Computed values

We ran HSE on the (10-10) Au<sub>5</sub>Sc surface (P-62m) (13.0 Å film) (remark: doubtful: it includes the strain energy of another functional's geometry) and found that its surface energy σ is 1.03 J/m^2.

We ran r²SCAN on the neutral point defect In<sub>Mn</sub> (site 1 of 2) in GaMn<sub>2</sub>InO<sub>6</sub> (R3) (40-atom cell) and found that its cell spin magnetic moment is 28 Bohr magnetons and its max. atomic spin moment m<sub>s</sub> is 4.061 Bohr magnetons.

When the neutral point defect O<sub>i</sub> in Ni<sub>2</sub>PdCo (I-4m2) (32-atom cell) is calculated with r²SCAN (remark: doubtful), the cell spin magnetic moment is 30.5 Bohr magnetons.

When the point defect P<sub>Te</sub> (next to 4 Cd) in HgCd<sub>3</sub>SeTe<sub>3</sub> (P3m1) (1 in 12) is calculated with BEEF-vdW, the substitution energy E<sub>sub</sub> is 1.48 eV.

We ran r²SCAN on the (110) Pd<sub>6</sub>Ca<sub>2</sub>Sb surface (C2/m) (9.7 Å film) and found that its surface energy σ is 1.23 J/m^2.

When Sn<sub>3</sub>PbTe<sub>2</sub>Se<sub>2</sub> (Cmmm) is calculated with GGA-PBEsol, the average distance from Se to its 6 nearest neighbors is 3.088 Å.

We ran optB88-vdW on the point defect Mo<sub>V</sub> (next to 8 V) in CoV<sub>7</sub> (Im-3m) (1 in 28) (remark: doubtful: it includes the strain energy of another functional's geometry) and found that its substitution energy E<sub>sub</sub> is -0.23 eV.

We ran GGA-PBEsol on the (010) surface of Rb2Pd3S4 (Fddd) (10.7 Å film) and found that its surface energy σ is 0.86 J/m^2.